Formula	Space group	System	Theory	Mean radial displacement of the defect's first coordination shell (positive outward) [angstrom]	Maximum host-atom displacement [angstrom]
Zr3B4	Immm	neutral Zr vacancy (V_Zr) (12-fold site), periodic cell with 35 atoms	r²SCAN	0.015	0.071
Sn2ZnO3	Pmmn	neutral O vacancy (V_O) (next to 3 Sn and 1 Zn), periodic cell with 24 atoms	r2SCAN+rVV10	0.146	0.602
CaMgSc2Zn4	R-3m	neutral Ca vacancy (V_Ca), periodic cell with 32 atoms	r²SCAN	-0.551	0.639
AuCu14Al	Amm2	neutral Au antisite on the Cu site (Au_Cu) (site 2 of 7), periodic cell with 48 atoms	r²SCAN	0.062	0.067
Pd3AuP8	R-3	neutral P vacancy (V_P) (next to 1 Au, 1 P and 2 Pd), periodic cell with 24 atoms	r²SCAN	-0.064	0.313
Sn2Ge2S3Se5	P3m1	neutral Sn-on-Ge antisite (next to 6 Se), 36-atom cell	r2SCAN+D3(BJ)	0.108	0.115
BaAg12	C2/m	neutral Ag vacancy (V_Ag) (site 1 of 3), periodic cell with 26 atoms	r²SCAN	-0.053	0.118
Ti7CuAl6	P2/m	neutral Al vacancy (V_Al) (site 3 of 3), periodic cell with 28 atoms	r²SCAN	-0.004	0.167
Au14AgAl	P4/mmm	neutral Au vacancy (V_Au) (site 4 of 5), periodic cell with 32 atoms	r²SCAN	-0.072	0.087
LaTiSb2	P4/nmm	neutral La vacancy (V_La), periodic cell with 32 atoms	r²SCAN	-0.020	0.110
Ba3SiCl2	Immm	neutral Si vacancy (V_Si), periodic cell with 30 atoms	r²SCAN	0.088	0.100
LaAl3Si	I4mm	neutral Al antisite on the Si site (Al_Si), periodic cell with 25 atoms	r²SCAN	0.044	0.050